Computed values

formula & symmetry & system & theory & remark & computed band gap Eg [eV] \\
\hline
Pb3SSeTe (100) & No. 12 & slab thickness = 13.0 Å & MS-B86bl & - & 0.80 \\
V2GaC & P63/mmc & (10-10) surface, 5.0 Å film & r2SCAN+SOC & - & 0.00 \\
AgCu6 & Immm & (100) surface, 5.3 Å film & HSE06 & - & 0.00 \\
RhCo3Ni2 & P3m1 & (11-20) surface, 7.6 Å film & r2SCAN & - & 0.00 \\
Cs3ClBr2 (10-10) & No. 164 & slab thickness = 13.0 Å & HISS & - & 4.52 \\
La3GeN & - & (100) film, about 10 Å thick (on the ordered crystal's own axes), with Gd for the outermost La & r2SCAN & - & 0.00 \\
Cd2Tl3I7 (010) & No. 55 & slab thickness = 7.4 Å & HSE06 & - & 3.06 \\
Au3GeSb (010) & No. 2 & slab thickness = 12.4 Å & PBEsol+D3(BJ) & - & 0.00 \\
Hg2MgSe3 & No. 44 & - & OFR2 & - & 0.24 \\
PbClI & P3m1 & - & HSE12 & - & 3.70 \\
Hf4O (010) & No. 43 & slab thickness = 13.9 Å & HISS & - & 0.00 \\
ZrMnRh2 & Fm-3m & - & PBEsol & - & 0.00 \\
Rb2Te5 & C2/m & - & HSE06 & - & 1.02 \\
RuZrSb & No. 216 & - & HSE06 & - & 0.00 \\
CsKZn2As2 & P-3m1 & (11-20) surface, 6.3 Å film & HSE12 & - & 1.77 \\
W7V2 & No. 164 & - & optB88-vdW & - & 0.00 \\
Ga3RhSc2 (10-10) & No. 194 & slab thickness = 13.6 Å & HSE06 & - & 0.00 \\
Au3Pd2La2 (001) & No. 12 & slab thickness = 20.1 Å & HSE06 & - & 0.00 \\
ScNbSi & I4/mmm & (100) surface, 3.8 Å film & HSE06 & - & 0.00 \\
BiHgAs & - & (11-20)-oriented film, thickness ~8 Å, Cd replacing the outermost Hg atoms & HSE06 & - & 0.39 \\
La2C2N4ClF & No. 6 & - & AM05 & - & 3.26 \\
HgAs2 (11-20) & No. 164 & slab thickness = 9.2 Å & HSE06 & - & 0.98 \\
MoNb4Ge3 (101) & No. 140 & slab thickness = 11.3 Å & PBEsol & - & 0.00 \\
PbB2Se4 & I422 & - & HISS+SOC & - & 1.82 \\
Cr9W4 & No. 166 & - & HSEsol & - & 0.00 \\
Ba5Sr2Au2 & P-3m1 & (11-20) surface, 6.7 Å film & HSE06 & - & 0.00 \\
Bi3In4Sb & No. 215 & - & HSE06 & - & 0.00 \\
SnMnCs2Te4 & No. 70 & - & HSE06 & - & 1.18 \\
Al2Zn3Pd2 (001) & No. 12 & slab thickness = 12.6 Å & HSE06 & - & 0.00 \\
HfTiV2O8 & Pm & - & rSCAN & doubtful: the gap is so narrow that the bands may be crossed or inverted & 0.13 \\
ScGa5N6 & No. 12 & - & HSE06 & - & 2.92 \\
SrHN & No. 63 & - & HISS & - & 3.00 \\